DFT results

When Al2PAs [R3m] (+1% uniaxial strain along [0001]) is calculated with GGA-PBEsol (remark: without LO-TO splitting), the highest zone-center phonon is 411 cm-1.
When the magnesium oxide MgO (+1.5% axial strain along [110] at fixed cross-section) is calculated with PW91, the hole mass (harmonic mean over directions) is 0.850 m_e, the energy relative to the unstrained cell is 2.210 meV/atom and the uniaxial stress, positive in tension is 4.729 GPa.